DFT results

The (100) face of CuNiCo (space group P4/nmm) (3.7 Å film) was studied in hybrid DFT (HSE06) (remark: doubtful), where its WF equals 4.18 eV.